| Compound | Symmetry | Functional | Result |
|---|---|---|---|
| intermetallic HfPd2Au | P4/mmm, tetragonal | r2SCAN | states at the Fermi level per eV per atom of its element (Hf 5d) 0.49; states at the Fermi level per eV per atom of its element (Pd 4d) 0.10; states at the Fermi level per eV per atom of its element (Au 5d) 0.041 |
| intermetallic BaNiSn3 | Pmn21, orthorhombic | r2SCAN | states at the Fermi level per eV per atom of its element (Ba 5d) 0.19; states at the Fermi level per eV per atom of its element (Ni 3d) 0.22; states at the Fermi level per eV per atom of its element (Sn 5s) 0.044; states at the Fermi level per eV per atom of its element (Sn 5p) 0.26 |
| YZrSi2 (yttrium zirconium silicide) | Amm2, orthorhombic | r2SCAN | states at the Fermi level per eV per atom of its element (Y 4d) 0.49; states at the Fermi level per eV per atom of its element (Zr 4d) 0.76; states at the Fermi level per eV per atom of its element (Si 3p) 0.079 |
| intermetallic LaYPd4Ga2 | P-6m2, hexagonal | r2SCAN | states at the Fermi level per eV per atom of its element (La 5d) 0.66; states at the Fermi level per eV per atom of its element (La 4f) 0.078; states at the Fermi level per eV per atom of its element (Y 4d) 0.49; states at the Fermi level per eV per atom of its element (Pd 4d) 0.16; states at the Fermi level per eV per atom of its element (Ga 4s) 0.039; states at the Fermi level per eV per atom of its element (Ga 4p) 0.67 |
| FeNi6Pd2 | C2/m | r2SCAN | states at the Fermi level per eV per atom of its element (Fe 3d) 0.35; states at the Fermi level per eV per atom of its element (Ni 3d) 0.84; states at the Fermi level per eV per atom of its element (Pd 4d) 0.32 |
| B2 iron rhodium | Pm-3m, cubic | r2SCAN | states at the Fermi level per eV per atom of its element (Fe 3d) 1.31; states at the Fermi level per eV per atom of its element (Rh 4d) 0.27 |
| Rb2Tl2Cl5 | Ima2 | r²SCAN+rVV10 | states at the Fermi level per eV per atom of its element (Tl 6s) 0.22; states at the Fermi level per eV per atom of its element (Tl 6p) 0.029; states at the Fermi level per eV per atom of its element (Cl 3p) 0.096 |
| intermetallic YAuGa | P63/mmc, hexagonal | r2SCAN | states at the Fermi level per eV per atom of its element (Y 4d) 0.58; states at the Fermi level per eV per atom of its element (Au 5d) 0.096; states at the Fermi level per eV per atom of its element (Ga 4s) 0.010; states at the Fermi level per eV per atom of its element (Ga 4p) 0.42 |
| intermetallic Ca2Pt2Ga3Sn | Cm, monoclinic | r2SCAN | states at the Fermi level per eV per atom of its element (Ca 3d) 0.28; states at the Fermi level per eV per atom of its element (Pt 5d) 0.18; states at the Fermi level per eV per atom of its element (Ga 4s) 0.048; states at the Fermi level per eV per atom of its element (Ga 4p) 0.32; states at the Fermi level per eV per atom of its element (Sn 5s) 0.037; states at the Fermi level per eV per atom of its element (Sn 5p) 0.32 |
| Sc3Ir7P4 (scandium iridium phosphide) | C2/m, monoclinic | r2SCAN | states at the Fermi level per eV per atom of its element (Sc 3d) 0.38; states at the Fermi level per eV per atom of its element (Ir 5d) 0.34; states at the Fermi level per eV per atom of its element (P 3p) 0.16 |
| Ta5Ge (tantalum germanide) | Cmmm, orthorhombic | r2SCAN | states at the Fermi level per eV per atom of its element (Ta 5d) 0.58; states at the Fermi level per eV per atom of its element (Ge 4s) 0.019; states at the Fermi level per eV per atom of its element (Ge 4p) 0.11 |
| LaRuAl4Ge2 (lanthanum ruthenium aluminum germanide) | P4/mmm, tetragonal | r2SCAN | states at the Fermi level per eV per atom of its element (La 5d) 0.25; states at the Fermi level per eV per atom of its element (La 4f) 0.13; states at the Fermi level per eV per atom of its element (Ru 4d) 0.29; states at the Fermi level per eV per atom of its element (Al 3p) 0.22; states at the Fermi level per eV per atom of its element (Ge 4s) 0.026; states at the Fermi level per eV per atom of its element (Ge 4p) 0.14 |
| NiPS | P21/c | r2SCAN | states at the Fermi level per eV per atom of its element (Ni 3d) 0.62; states at the Fermi level per eV per atom of its element (P 3p) 0.31; states at the Fermi level per eV per atom of its element (S 3p) 0.18 |
| Nb5B6 (niobium boride) | Cmmm, orthorhombic | r2SCAN | states at the Fermi level per eV per atom of its element (Nb 4d) 0.50; states at the Fermi level per eV per atom of its element (B 2p) 0.062 |
| Sr3Zn9Ga2 | Immm | r2SCAN | states at the Fermi level per eV per atom of its element (Sr 4d) 0.72; states at the Fermi level per eV per atom of its element (Zn 3d) 0.008; states at the Fermi level per eV per atom of its element (Ga 4s) 0.041; states at the Fermi level per eV per atom of its element (Ga 4p) 0.46 |
| Tl3UPu3Te8 | R-3m | r²SCAN+rVV10 | states at the Fermi level per eV per atom of its element (Te 5s) 0.002; states at the Fermi level per eV per atom of its element (Te 5p) 0.073 |
| Rh2FeSi (rhodium iron silicide) | P4/mmm, tetragonal | r2SCAN | states at the Fermi level per eV per atom of its element (Rh 4d) 0.27; states at the Fermi level per eV per atom of its element (Fe 3d) 0.84; states at the Fermi level per eV per atom of its element (Si 3p) 0.13 |
| intermetallic Y4In | C2/m, monoclinic | r2SCAN | states at the Fermi level per eV per atom of its element (Y 4d) 0.83; states at the Fermi level per eV per atom of its element (In 5s) 0.009; states at the Fermi level per eV per atom of its element (In 5p) 0.22 |
| D03 TaW3 | - | r2SCAN | states at the Fermi level per eV per atom of its element (Ta 5d) 0.24; states at the Fermi level per eV per atom of its element (W 5d) 0.33 |
| MnPt9Cu2 | P4/mmm | r2SCAN | states at the Fermi level per eV per atom of its element (Mn 3d) 0.23; states at the Fermi level per eV per atom of its element (Pt 5d) 0.83; states at the Fermi level per eV per atom of its element (Cu 3d) 0.29 |
| ZnNi2Se3 (zinc nickel selenide) | P-3m1, trigonal | r2SCAN | states at the Fermi level per eV per atom of its element (Zn 3d) 0.003; states at the Fermi level per eV per atom of its element (Ni 3d) 0.17; states at the Fermi level per eV per atom of its element (Se 4p) 0.13 |
| Ni5Te4 | I4/m | r2SCAN | states at the Fermi level per eV per atom of its element (Ni 3d) 0.77; states at the Fermi level per eV per atom of its element (Te 5s) 0.028; states at the Fermi level per eV per atom of its element (Te 5p) 0.52 |
| BaHg4 | I4/mmm | r2SCAN | states at the Fermi level per eV per atom of its element (Ba 5d) 0.88; states at the Fermi level per eV per atom of its element (Hg 5d) 0.008 |
| Y3ScZn8 | R3m | r2SCAN | states at the Fermi level per eV per atom of its element (Y 4d) 1.04; states at the Fermi level per eV per atom of its element (Sc 3d) 1.44; states at the Fermi level per eV per atom of its element (Zn 3d) 0.012 |
| intermetallic Ba2Cu2In | Cmmm, orthorhombic | r2SCAN | states at the Fermi level per eV per atom of its element (Ba 5d) 0.62; states at the Fermi level per eV per atom of its element (Cu 3d) 0.058; states at the Fermi level per eV per atom of its element (In 5s) 0.039; states at the Fermi level per eV per atom of its element (In 5p) 1.00 |
| intermetallic Cu3Au2Zn3 | Pmmm, orthorhombic | r2SCAN | states at the Fermi level per eV per atom of its element (Cu 3d) 0.089; states at the Fermi level per eV per atom of its element (Au 5d) 0.074; states at the Fermi level per eV per atom of its element (Zn 3d) 0.006 |
| Ca2Ga3Ge | Cm | r2SCAN | states at the Fermi level per eV per atom of its element (Ca 3d) 0.34; states at the Fermi level per eV per atom of its element (Ga 4s) 0.065; states at the Fermi level per eV per atom of its element (Ga 4p) 0.24; states at the Fermi level per eV per atom of its element (Ge 4s) 0.065; states at the Fermi level per eV per atom of its element (Ge 4p) 0.25 |
| InZrSeS | R3m, rhombohedral | r2SCAN | states at the Fermi level per eV per atom of its element (In 5s) 0.080; states at the Fermi level per eV per atom of its element (In 5p) 0.75; states at the Fermi level per eV per atom of its element (Zr 4d) 0.88; states at the Fermi level per eV per atom of its element (Se 4p) 0.10; states at the Fermi level per eV per atom of its element (S 3p) 0.11 |
| intermetallic LaZrCu2 | P4/mmm, tetragonal | r2SCAN | states at the Fermi level per eV per atom of its element (La 5d) 1.19; states at the Fermi level per eV per atom of its element (La 4f) 0.12; states at the Fermi level per eV per atom of its element (Zr 4d) 1.23; states at the Fermi level per eV per atom of its element (Cu 3d) 0.16 |
| intermetallic TaWMo2 | Immm, orthorhombic | r2SCAN | states at the Fermi level per eV per atom of its element (Ta 5d) 0.27; states at the Fermi level per eV per atom of its element (W 5d) 0.25; states at the Fermi level per eV per atom of its element (Mo 4d) 0.34 |
| Ca2PtGaO6 | P21/c | r2SCAN | states at the Fermi level per eV per atom of its element (Ca 3d) 0.044; states at the Fermi level per eV per atom of its element (Pt 5d) 1.34; states at the Fermi level per eV per atom of its element (Ga 4s) 0.006; states at the Fermi level per eV per atom of its element (Ga 4p) 0.012; states at the Fermi level per eV per atom of its element (O 2p) 0.45 |
| intermetallic Y2ScZn2 | Immm, orthorhombic | r2SCAN | states at the Fermi level per eV per atom of its element (Y 4d) 1.22; states at the Fermi level per eV per atom of its element (Sc 3d) 1.07; states at the Fermi level per eV per atom of its element (Zn 3d) 0.011 |